DFT results

According to ωB97M-V//r2SCAN+rVV10, the reaction O-H* + Ru(EtCp)2 → O-Ru(EtCp)* + EtCpH (Ru(EtCp)2 = bis(ethylcyclopentadienyl)ruthenium) at a full inhibitor layer of butanal (bound by butanal + H* → C4H9O*; 3.0 per nm²), less one molecule per cell, on hydroxylated m-ZrO₂(1̄11) with 4.5 × 10¹⁴ bridging OH/cm² (1.33 nm² surface unit cell) (remark: not checked against measurements) has a ΔE, separated reactants → adsorbed products of 1.41 eV.